DFT results

Compound & Space group & Theory & Effective valence band density of states (300 K) [cm^-3] & E(VB) − E(VB−1) in the spin channel of the valence-band maximum [eV] & Absolute VBM↑–VBM↓ separation [eV] \\
\hline
monoclinic C$_{14}$H$_{10}$CuO$_{4}$ & P2$_{1}$/c & r2SCAN+rVV10 & 2e+20 & 0.00 & 0.10 \\
rhombohedral Cs$_{2}$AgPu$_{3}$O$_{12}$ & R$\bar{3}$m & r2SCAN & 6e+20 & 0.00 & 0.02 \\